First-principles data

crystal & space group & system & method & result \\
\hline
Hf3VO8 & P-4m2 & - & optB88-vdW & total magnetic moment per atom 0.08 μ_B/atom \\
Zr-Ta compound ZrTa$_7$ & P4/mmm & - & MACE-MPA-0 (machine-learned potential) & formation energy from the elements 0.06 eV/atom \\
Mg3Al2P4 & C2/c & at 6 GPa & r²SCAN & photon energy at which the absorption coefficient reaches 10 μm⁻¹ 3.106 eV; reflectivity R(λ = 589 nm) 28.63 %; refractive index at 589 nm 3.302; absorption index k at 589 nm 0.005; refractive index at 193 nm 1.780; absorption index k at 193 nm 2.937 \\
SeSn$_3$Te$_2$ & P$\bar{3}$m1 & ordered, space group P3m1, 17% unlike pairs & PBEsol & formation energy from the elements -0.34 eV/atom \\